First-principles data

r2SCAN meta-GGA run on melt-quenched amorphous InGaZnO4 (quench rate 270 K/ps), Zn atom (bonded to 4 O; to 5 O without the defect; 2.42 Å from the defect) at an O vacancy (charge +2; the missing O was bonded to 1 In, 2 Ga and 1 Zn; nearest metals Ga at 2.1 Å, In at 2.2 Å, Ga at 2.3 Å, Zn at 2.4 Å and Ga at 3.6 Å) (remark: such values missed their lab check; a learned potential made the glass) finished: quadrupole coupling C_Q of ⁶⁷Zn = 18.4 MHz, field-gradient asymmetry η = 0.25